First-principles data

MACE-MPA-0 (machine-learned potential) predicts that O₁₂PbSnSr₈ (R3̄) has a shear modulus (Hill average) of 41.42 GPa, a Young's modulus (Hill average) of 106.5 GPa, a highest zone-centre vibration of the computed cell of 532.8 cm⁻¹, a Poisson's ratio (Hill average) of 0.286, a longitudinal speed of sound in a polycrystal of 4.950 km/s and a transverse speed of sound in a polycrystal of 2.709 km/s.
EAM (force field) predicts that Ti6CoCu5 (C2/m) (remark: without LO-TO splitting) has a top optical phonon of 293 cm-1.
r2SCAN gives a neutral vacant niobium site (site 3 of 3) in CuNb₅Pt₄ (P4/mmm) (40-atom supercell) (remark: doubtful) a density of states within about 0.4 eV of the Fermi level of 0.709 states/eV per atom.
r2SCAN+SOC predicts that Ga₃IrSc₃ (C2/m) has a density of states within about 0.4 eV of the Fermi level of 0.611 states/eV per atom.
mTASK predicts that a 2D sheet of PuBr3-type Br₃Nd (number of layers: 1) has a net moment of 0.75 μB/atom.
r2SCAN predicts that a neutral vacant boron site in B₂GeMgO₆ (R3̄) (40-atom supercell) has a net spin moment of the cell of 3 μB and a largest spin moment on one atom of 0.791 μB.
WC gives As substituting for Se (site 1 of 2) in a sheet of ZrSe2I2 (1 in 12) an ionization energy of 5.25 eV.
HSE06 gives the (110) surface of Al2PSb (I-42d) (8.2 Å film) a surface energy of 0.76 J/m2.
SevenNet-0 (machine-learned potential) gives Sb substituting for Sn in NpIrSn (P-62m) (1 in 9) a substitution energy of -0.11 eV.
r2SCAN gives neutral interstitial hydrogen in Sc₂Se (P3̄m1) (27-atom supercell) a density of states within about 0.4 eV of the Fermi level of 0.995 states/eV per atom.
PBEsol predicts that a neutral vacant antimony site in AsSb₂Sn₃ (I4/mmm) (30 atoms per supercell, pure elements as reference) has a defect formation energy of 0.88 eV.
HSE06 gives a (100)-oriented surface of BaSSe₂ (P4̄2₁m) (d_slab = 10.6 Å) a calculated smallest direct gap of 2.039 eV.
TASK gives SrAg3Se3 (R-3) a density of states within about 0.4 eV of the Fermi level of 0.666 states/eV per atom.
r2SCAN predicts that AsNb₄Ni (P4/mcc) has a volume of 16.3 Å³/atom.
r2SCAN predicts that a germanium substitutional on lead (6-fold site) in O₃Pb₂ (R3̄) (1/16 substitution) (remark: doubtful: it relaxed to a cell whose proportions differ from the given one's by over 8%) has a substitution energy of -2.27 eV.
optB88-vdW gives a (101)-oriented surface of GaKPo₂ (I4/mcm) (d_slab = 8.2 Å) an ionization energy of 4.41 eV.
PBEsol predicts that AuBa₂La (P4mm) has a volume of 39.2 Å³/atom.
PBEsol gives a thin (110)-oriented layer of Ir₂Ti₃W (~9 Å slab cut parallel to the {110} planes of the cubic parent structure) a lattice constant a of 4.394 Å, a lattice constant b of 9.246 Å, a mean distance to the nearest neighbour of 2.608 Å and a height between the outermost atoms of 6.743 Å.
HSE06 predicts that Ge substituting for Ti in HfZrTi2N4 (P4/mmm) (1 in 8) has a substitution energy of 5.49 eV.
HISS predicts that CoHfSi (Pnma) has a calculated band gap of 0.00 eV.
MS1 gives MoRu₆ (C2/m) a density of states within about 0.2 eV of the Fermi level of 1.022 states/eV per atom.
HSE03 gives a titanium substitutional on indium in a sheet of Cl₃In (1/8 substitution) an electron affinity of 4.52 eV.
LDA gives AsCa₃Hg₂P₃ (Cm) a density of states within about 0.4 eV of the Fermi level of 0.113 states/eV per atom.
HSE06 predicts that an antimony substitutional on sulfur (site 4 of 4) in Cd₅MgS₆ (R3) (x_Sb = 16.7%) has a calculated widest gap near the Fermi level of 0.955 eV, a calculated gap between filled and empty levels of 0.000 eV, a net spin moment of the cell of 0.999 μB and a largest spin moment on one atom of 0.421 μB.
SG4 predicts that a nitrogen substitutional on oxygen (next to 2 Nb) in Ba₃NaNb₂O₉ (P3̄m1) (1/18 substitution) has a density of states within about 0.4 eV of the Fermi level of 0.458 states/eV per atom.
HSEsol gives the (110) surface of cotunnite (PbCl2) (Pnma) (3.6 Å film) a calculated band gap of 4.30 eV. Measurements on bulk PbCl2 (orthorhombic, Pnma) find a band gap of 4.86 eV (5 K, from n=1 and n=2 excitons, assumed hydrogenic, exciton series).
r2SCAN gives a (100)-oriented surface of AuCu₂S₄Si (I4̄2m) (d_slab = 8.0 Å) a density of states within about 0.2 eV of the Fermi level of 0.591 states/eV per atom.
r2SCAN predicts that a neutral vacant calcium site in CaIn₅Pd (P4/mmm) (28-atom supercell) has a mean outward shift of the defect site's first shell of neighbours of -0.093 Å and a largest shift of a host atom of 0.097 Å.
PBEsol+SOC predicts that PuB12 (Fm-3m) has a calculated band gap of 0.00 eV.
rVV10 predicts that PtSe₃SnTe₃Zr (Cm) has an energy of formation of -0.47 eV/atom.
r2SCAN+D3(BJ) gives a 2D sheet of MgTe (R3̄m) (number of layers: 1) a cleavage energy of 0.21 J/m2.
PBEsol gives a nickel substitutional on copper in Cu₃Fe₄LuO₁₂ (Im3̄) (1/6 substitution) a density of states within about 0.4 eV of the Fermi level of 0.643 states/eV per atom, a spin polarisation near the Fermi level of -37.09 %, a net spin moment of the cell of 11.14 μB and a largest spin moment on one atom of 1.242 μB.